When CdSnTe3 (R3m) is calculated with MACE-MPA-0 (machine-learned potential), the enthalpy of formation is -0.20 eV/atom.
We ran DFT-PBE on the (001) surface of PtGe2 (Pnnm) (5.8 Å film) (remark: doubtful: it includes the strain energy of another functional's geometry) and found that its surface energy is 0.92 J m-2.